{"compound": "Ca5Pd2Au2", "space_group": "Cmce, No. 64", "method": "r²SCAN", "reflectivity for light of wavelength 450 nm [%]": 42, "reflectivity for light of wavelength 550 nm [%]": 57, "reflectivity for light of wavelength 633 nm [%]": 62, "reflectivity for light of wavelength 650 nm [%]": 61}
{"compound": "Pd6GeSi2", "space_group": "P-62m, No. 189", "method": "HSE", "calculated band gap [eV]": 0.00}
{"compound": "LaAu4Al8Si", "space_group": "I4/mmm, No. 139", "method": "r²SCAN", "ε″ (interband, 0.5 eV)": 81, "ε″ (interband, 0.75 eV)": 44, "ε″ (interband, 1 eV)": 21, "ε″ (interband, 1.25 eV)": 14, "ε″ (interband, 1.5 eV)": 12, "ε″ (interband, 2 eV)": 14}
{"compound": "CoNi2Be3", "space_group": "Cmmm, No. 65", "method": "r²SCAN", "optical absorption per unit volume of a small spherical particle in water between 400 and 700 nm [μm²/μm³]": 16, "optical absorption per unit volume of a small spherical particle in water between 700 and 1350 nm [μm²/μm³]": 5.2}
{"compound": "TbNiSb2", "space_group": "P4/nmm, No. 129", "method": "r²SCAN", "Tb-5d N(EF) per eV per Tb atom": 0.52, "Ni-3d N(EF) per eV per Ni atom": 0.79, "Sb-5s N(EF) per eV per Sb atom": 0.031, "Sb-5p N(EF) per eV per Sb atom": 0.37}
{"compound": "Li2YInBr6", "space_group": "R3, No. 146", "method": "r²SCAN+rVV10", "me* in the ab plane [m_e]": 4.9, "electron effective mass along [001] [m_e]": 6.1}
{"compound": "YNiSi3", "space_group": "Cmmm, No. 65", "method": "r²SCAN", "average Bader volume of Y [Å3]": 14.5, "average Bader volume of Ni [Å3]": 14.9, "average Bader volume of Si [Å3]": 17.3}
{"compound": "EuNpN3", "space_group": "Imma, No. 74", "method": "r²SCAN", "occupation n_5f per Np atom": 3.8, "band center ε_5f − EF of occupied Np states [eV]": -1.42, "occupation n_2p per N atom": 3.7, "band center ε_2p − EF of occupied N states [eV]": -2.32}
{"compound": "Sr3Rh4Ge4", "space_group": "Immm, No. 71", "method": "r²SCAN", "ρλ figure of merit along the worst transport axis [×10⁻¹⁶ Ω m²]": 45.2}
{"compound": "Zr5Ru6Sb", "space_group": "Immm", "method": "r²SCAN", "ρλ figure of merit along the worst transport axis [×10⁻¹⁶ Ω m²]": 38.2}
{"compound": "C12H8CdN8", "space_group": "C2/c, No. 15", "method": "r²SCAN+rVV10", "m*h,∥c [m_e]": 2.3}
{"compound": "K3MnRe2O9", "space_group": "P-3m1, No. 164", "method": "r²SCAN+U", "local magnetic moment on Mn [Bohr magnetons]": 4.16, "local magnetic moment on Re [Bohr magnetons]": -0.16}
{"compound": "Li2CeBr6", "space_group": "P-31m, No. 162", "method": "r²SCAN+rVV10", "bulk modulus B0 [GPa]": 16}
{"compound": "Tl3Mg2PaS6", "space_group": "C2/m, No. 12", "method": "r²SCAN", "average net Bader charge per Tl atom [e]": 0.61, "average net Bader charge per Mg atom [e]": 1.71, "average net Bader charge per Pa atom [e]": 2.35, "average net Bader charge per S atom [e]": -1.27}
{"compound": "low-temperature tetragonal (LTT) Nd2NiO4", "method": "r²SCAN+U", "maximum sphere-projected spin moment ms without 4f moments [Bohr magnetons]": 1.61, "mean spin splitting ⟨ΔEs⟩ of the filled bands (topmost 1 eV) [eV]": 0.007, "splitting between spin-up and spin-down bands averaged over the bottom 1 eV of empty states [eV]": 0.011, "min E(other magnetic orders) − min E(altermagnetic orders) [meV per magnetic atom]": 0.0}
{"compound": "C13H14ClNO7S", "space_group": "P-1, No. 2", "method": "r²SCAN+rVV10", "electric field gradient Vzz at N [×10²¹ V/m²]": 6.02, "quadrupole asymmetry parameter for nitrogen": 0.86, "modulus of the nitrogen nuclear quadrupole coupling e²Qq/h [MHz]": 2.97, "position of the highest-frequency peak in the nitrogen NQR spectrum [MHz]": 2.87, "electric field gradient Vzz at S [×10²¹ V/m²]": 4.63, "quadrupole asymmetry parameter for sulfur": 0.23}
{"compound": "Li2La2Si3", "space_group": "Cmcm, No. 63", "method": "r²SCAN", "ρλ figure of merit along the worst transport axis [×10⁻¹⁶ Ω m²]": 165}
{"compound": "chalcostibite CuSbS2", "method": "r²SCAN with spin–orbit coupling", "spin-splitting energy ΔE (VB) [meV]": 0.00, "spin-splitting coefficient αVB [eV Å]": 0.00, "spin-orbit-induced spin splitting in the conduction band [meV]": 0.00, "k-linear conduction-band spin-splitting coefficient [eV Å]": 0.00}
{"compound": "MoF3", "space_group": "R-3c", "method": "r²SCAN+U", "separation of the two highest valence bands in the VBM spin channel [eV]": 0.04}
{"compound": "CoSn2", "space_group": "Cmce, No. 64", "method": "r²SCAN", "remark": "metallic, and in good metals electrons carry most of the heat", "B/G": 1.26, "vl [km s⁻¹]": 4.19, "shear wave velocity [km s⁻¹]": 2.60, "average sound velocity [km s⁻¹]": 2.87, "θD [K]": 321, "κL,min [W/m-K]": 0.74}
{"compound": "ZrNi3As2", "space_group": "C2/m, No. 12", "method": "r²SCAN", "plasma frequency ωp [eV]": 2.41, "square root of the mean-square Fermi velocity [×10⁵ m/s]": 2.51, "figure of merit ρ0λ [×10⁻¹⁶ Ω m²]": 22.5, "smallest principal plasma frequency [eV]": 2.09, "highest plasma frequency ωp in any direction [eV]": 2.59, "figure of merit ρλ along the optimal transport axis [×10⁻¹⁶ Ω m²]": 20.6}
{"compound": "Au4SnSb3", "space_group": "Imm2, No. 44", "method": "r²SCAN", "L*": 87, "a* value": 0.00, "b* value": 5, "CIE 1976 a,b chroma": 5}
{"compound": "Ti3Ir4Zn", "space_group": "Pmma, No. 51", "method": "r²SCAN", "Ti-3d N(EF) per eV per Ti atom": 0.91, "Ir-5d N(EF) per eV per Ir atom": 0.65, "Zn-3d N(EF) per eV per Zn atom": 0.011}
{"compound": "AuAlTe2", "space_group": "Cc, No. 9", "method": "r²SCAN+rVV10", "calculated Eg^dir [eV]": 1.15, "calculated fundamental gap including spin–orbit effects [eV]": 1.05}